* orthorhombic GaLiSe₂: WC (remark: doubtful: it includes the strain energy of another functional's geometry) E_form -0.88 eV atom⁻¹
* CuAu-type InCuTe₂: PBE E_form -0.26 eV atom⁻¹ [measured: InCuTe2 (I-42d): formation enthalpy = -107.1 kJ/mol]